When SbTe5 in No. 164 is calculated with r2SCAN+D4, the E_f is -0.01 eV atom⁻¹.